{"compound": "strontium titanium hafnium oxide (SrTi2HfO6)", "space_group": "R32", "system": "external pressure of 3 GPa", "method": "PBE", "lattice parameter along the a axis [Å]": 5.570, "lattice parameter c [Å]": 13.05, "crystallographic density Dx [g/cm³]": 6.504, "mean nearest-neighbour distance [Å]": 2.022, "minimum first-shell coordination distance d_min of Hf [Å]": 2.041, "longest Hf bond length in the first coordination shell [Å]": 2.041}